{"compound": "Ba2SnTiO6 (barium tin titanium oxide)", "space_group": "Amm2, #38", "method": "PBE", "remark": "doubtful", "calculated Eg [eV]": 1.84}
{"compound": "Ge3SnSe2Te2", "space_group": "Pmmm", "method": "PBEsol", "volume [Å3/atom]": 25.0}
{"compound": "MoReSe4 (molybdenum rhenium selenide)", "space_group": "P-6m2, #187", "system": "at 2 GPa", "method": "revPBE", "DOS within ~0.2 eV of EF [states/eV per atom]": 0.504}
{"compound": "NaKO (sodium potassium oxide)", "space_group": "F-43m, #216", "method": "PBE", "electron effective mass m* [m0]": 0.36}
{"compound": "Ta-Mo compound TaMo3", "space_group": "Cmmm, #65", "method": "PBEsol", "volume [Å3/atom]": 15.9}
{"compound": "rhombohedral LN", "space_group": "R3c, #161", "system": "+3% (11-20) biaxial strain, out-of-plane dimension fixed", "method": "PBEsol", "average nearest-neighbor distance [angstrom]": 1.926, "shortest Nb–X distance (X in the first shell) [angstrom]": 1.870, "d_max from Nb to its first coordination shell [angstrom]": 2.202}
{"compound": "Ba2Mn2Sb3Bi", "space_group": "I4mm, #107", "system": "-3% (001) biaxial strain", "method": "PET-OMat-S (machine-learned potential)", "E(ε) − E(0) [meV per atom]": 9.660, "average in-plane normal stress (+ tensile, − compressive) [GPa]": -1.623}
{"compound": "HfZrTiN3 (hafnium zirconium titanium nitride)", "space_group": "P3m1, #156", "method": "PET-OMat-S (machine-learned potential)", "remark": "without LO-TO splitting", "highest Γ-point phonon frequency [cm⁻¹]": 541}